We ran r2SCAN+rVV10 on the reaction Hf(NMe2)4 → Hf(NMe2)3* + NMe2* (Hf(NMe2)4 = tetrakis(dimethylamido)hafnium) at a full inhibitor layer of hexanethiol (bound by HexSH → C6H13S* + ½ H2; 5.7 per nm²), less one molecule per cell, on clean Ru(0001) (cell footprint 1.57 nm²) (remark: not checked against measurements; a structure isn't fully relaxed; from a constrained structure, not a true saddle) and found that its E_TS relative to the separated reactants is 5.76 eV, its activation barrier from the adsorbed state is 6.47 eV and its transition-state destabilization by the inhibitor (positive if raised), inhibited minus uninhibited surface at their respective best sites is 8.96 eV. When the reaction O-H* + Ru(tmm)(CO)3 → O-Ru(CO)3(tmm·H)* (Ru(tmm)(CO)3 = tricarbonyl(trimethylenemethane)ruthenium) at a full inhibitor layer of (dimethylamino)trimethylsilane (bound by SiMe3(NMe2) + H* → SiC3H9* + C2H7N; 0.7 per nm²) on methylated amorphous SiO2 (a model of SiOCH), with 2.8 Si-CH3 and 1.4 OH per nm² (1.45 nm² cell) is calculated with rev-vdW-DF2//r2SCAN+rVV10 (remark: not checked against measurements; one patch of a glass that a learned potential made; the slab may have a lower form), the E_TS relative to the separated reactants is 1.36 eV, the activation barrier from the adsorbed state is 1.85 eV, the transition-state destabilization by the inhibitor (positive if raised), inhibited minus uninhibited surface at their respective best sites is 0.90 eV and the reaction energy from the separated reactants to the adsorbed products is 0.46 eV. When the reaction [C5H4N]* + Mo(CO)6 → [C5H4N]Mo(CO)5* + CO at a full inhibitor layer of pyridine (bound by pyridine → C5H4N* + ½ H2; 4.7 per nm²), less one molecule per cell, on clean W(110) (cell footprint 1.48 nm²) is calculated with r2SCAN+rVV10 (remark: not checked against measurements; from a constrained structure, not a true saddle; other bonds change too; the top may be a constrained point on the way into the layer), the E_TS relative to the separated reactants is 0.50 eV. When the reaction aniline → NHPh* + H* (by N-H scission, opening one of the surface's Si-N bonds) on amorphous Si₃N₄ surface with 4.3 NH₂ nm⁻² and 4.3 NH nm⁻² (cell footprint 1.16 nm²) is calculated with optB88-vdW//r2SCAN+rVV10 (remark: r2SCAN+rVV10 missed its lab check on barriers; its edge-sharing tetrahedra may be unusually reactive; one patch of a glass that a learned potential made; the slab has a lower form), the E_TS relative to the separated reactants is 0.62 eV.